Computed values

When RbTlMgF4 (I4mm) is calculated with DFT-r2SCAN, the heat capacity per unit mass at constant volume and 298 K is 0.402 J/g·K.
When K2Sm2IrO7 (R-3c) (300 K) is calculated with DFT-r2SCAN, the κ_L along a in a single 100 nm grain is 1.7 W m⁻¹ K⁻¹, the κ_L along b in a single 100 nm grain is 1.7 W m⁻¹ K⁻¹ and the grain-interior phonon thermal conductivity parallel to c at 100 nm grain size is 2.5 W m⁻¹ K⁻¹.